DFT results

Fe₃Co₆Ni₂Pd₄ (Cm) by DFT (r2SCAN) (remark: doubtful: it includes the strain energy of another functional's geometry) => energy of mixing from FeCo2Ni2 and FeCo2Pd2 in the R3m structure 23.17 meV/atom